DFT results

[Stillinger-Weber (force field)] Cd2HgS2Se (Imm2, orthorhombic): K0 = 59 GPa
[DFT-PBEsol] ZnGa2SnAs4 (I-42m): K0 = 65 GPa